r²SCAN on r²SCAN+rVV10 geometries predicts that a free-standing (011) slab of polar orthorhombic (Pca21) Hf0.5Zr0.5O2 with 8 cation layers (polar axis c, Hf and Zr in alternate planes, with 1 × (O replaced by N on the positive face and O replaced by F on the negative face) per 37 Å² cell) (remark: not checked against measurements; the bare film is only metastable) has an energy change from the bare film (per pair of charges put on the faces, taking up HF and NH3 and giving off H2O, negative if favorable) of 0.059 eV.